First-principles data

Ru(0001)-(2×2) with 0.25 ML of O in hcp sites, C atom (bonded to 2 O and C) of intact adsorbed CF3COOH, adsorption density 0.99 nm⁻² | r2SCAN on r2SCAN+rVV10 geometries | initial-state Bader charge of C (no core hole) 1.72 e | Bader charge of C with the core hole (hole charge included) 0.47 e | adsorbate Bader electron gain in the core-hole state (overstates charge transfer) 0.94
gaseous butanol (BuOH), C atom (bonded to 2 H, O and C), gas phase, single molecule | r2SCAN on r2SCAN+rVV10 geometries | initial-state Bader charge of C (no core hole) 0.54 e | Bader charge of C with the core hole (hole charge included) -0.54 e
dried amorphous SiO2 surface with strained, exposed Si and a free OH density of 1.4 nm⁻², C atom (in C7H6O; bonded to H and 2 C; one of 5 alike) of reacted benzaldehyde (inserted into a surface Si-O bond), adsorption density 0.69 nm⁻² | r2SCAN on r2SCAN+rVV10 geometries (remark: one small patch, and a learned potential made the glass; the surface is metastable, as it has a lower form; other products may be lower) | initial-state Bader charge of C (no core hole) -0.04 e | Bader charge of C with the core hole (hole charge included) -1.24 e | adsorbate Bader electron gain in the core-hole state (overstates charge transfer) 0.10 | full span of initial-state C 1s XPS shifts within the set of like atoms (highest − lowest) 0.19 eV
bare Si(100) slab with p(2×2) dimer buckling, C atom (bonded to 3 H and C; one of 2 alike) of intact adsorbed acetylacetone (enol), adsorption density 0.85 nm⁻² | r2SCAN on r2SCAN+rVV10 geometries (remark: at best metastable, as a reacted form is lower) | initial-state Bader charge of C (no core hole) 0.01 e | Bader charge of C with the core hole (hole charge included) -1.11 e | adsorbate Bader electron gain in the core-hole state (overstates charge transfer) 0.21